Cu1 Fe1 I1 O6 (Pc, monoclinic) was studied in r²SCAN shifted to the HSE06 gap, where its 589 nm index of refraction with vibration direction approximately normal to (100) equals 2.49, its refractive index along the b axis at 589 nm equals 2.51 and its principal index of refraction at λ = 589 nm with vibration direction 9° from c equals 2.52.